First-principles data

According to HSE06 (relaxed in HSE06), low-density amorphous InGaZnO<sub>4</sub> (5.24 g/cm³) with one O atom replaced by N (O site, originally CN = 3 with r(O–Ga) = 1.81, 1.85 Å and r(O–Zn) = 2.01 Å) (remark: a learned potential made the glass; not checked against measurements, and a related check on crystals missed; the RPA puts such levels lower in energy; one site in one model; may include the glass's own relaxation; includes a lasting rearrangement of the glass) has a transition level below conduction band (+1/-1) of 0.97 eV.